We ran SevenNet-0 (machine-learned potential) on HfZrSnO₆ [P3m1] and found that its c44 is 141.0 GPa, its isotropic Poisson ratio (VRH) is 0.321, its longitudinal sound speed in the polycrystalline material is 6.409 km/s, its polycrystalline transverse sound velocity is 3.289 km/s and its θ_D from the mean sound velocity is 488.5 K.
When LaSe [Fm-3m] (on the lattice of LaTe) is calculated with PBEsol, the c44 is 17.26 GPa, the isotropic Poisson ratio (VRH) is 0.202, the longitudinal sound speed in the polycrystalline material is 3.301 km/s, the polycrystalline transverse sound velocity is 2.018 km/s and the θ_D from the mean sound velocity is 207.6 K. When unstrained LaSe (NaCl type, Fm-3m) is measured, the Debye temperature is 231 K (calorimetric, from specific heat at helium temperatures).
We ran PET-OMAD-S (machine-learned potential) on TaVN₂ [P-6] and found that its c44 is 176.8 GPa.
We ran PET-MAD-S 1.6 (machine-learned potential) on magnesium germanium nitride [P3m1] and found that its c44 is 66.21 GPa, its isotropic Poisson ratio (VRH) is 0.246, its longitudinal sound speed in the polycrystalline material is 7.566 km/s, its polycrystalline transverse sound velocity is 4.393 km/s and its θ_D from the mean sound velocity is 634.6 K.